First-principles data

CaRu3B2 [P6/mmm]; r²SCAN; density ρ 7.66 g/cm3; energy relative to competing phases 59 meV atom⁻¹; E_coh 5.84 eV atom⁻¹; DOS at EF 0.68 per eV per atom